| Formula | Symmetry | Functional | Rms displacement at 298 K (K, a) [Å] | Rms displacement at 298 K (K, b) [Å] | Rms displacement at 298 K (K, c) [Å] | Rms displacement at 298 K (Cu, a) [Å] | Rms displacement at 298 K (Cu, b) [Å] | Rms displacement at 298 K (Cu, c) [Å] |
|---|---|---|---|---|---|---|---|---|
| K2CuTaSe4 | Fddd | r2SCAN+rVV10 | 0.171 | 0.173 | 0.175 | 0.110 | 0.161 | 0.172 |